Simulation summary

crystal & space group & system & functional & result \\
\hline
Cd3Ge2Se2Te3 & R3m & - & r²SCAN+rVV10 & density 5.85 g/cm³; energy above competing phases 42 meV/atom; cohesive energy 2.88 eV/atom \\
GeSi3W2 & P4mm & (1 0 1) facet & r2SCAN meta-GGA & surface energy 2.05 J/m² \\
B2Fe & P6/mmm & - & r2SCAN meta-GGA & net moment 0.63 μB per atom \\
LiO3Sc2 & P63/mmc & - & r2SCAN meta-GGA & energy of formation -3.08 eV per atom \\
AsGeIrPtS2 & Pca21 & - & r²SCAN+rVV10 & energy of formation -0.70 eV per atom \\
Ca2Ge2N6Sr3 & C2/c & (1 1 0) facet & r2SCAN meta-GGA & surface energy 0.96 J/m² \\
AlB2-type B2Zr & - & (10-11) facet & r2SCAN meta-GGA & surface energy 2.94 J/m² \\
AcPbPt & P-6m2 & - & r²SCAN+rVV10 & volume 27.4 Å³ per atom \\
GePbSeTe & Pmn21 & - & HSE06 hybrid DFT & computed band gap 0.62 eV \\
Cu5PtZn3 & Imm2 & - & r2SCAN meta-GGA & bulk modulus 154 GPa \\
chalcopyrite BeN2Si & I-42d & (1 1 2) facet & r2SCAN meta-GGA & surface energy 3.39 J/m² \\
Lu2MoO6 & C2/c & (1 1 0) facet & r²SCAN+U & surface energy 0.86 J/m² \\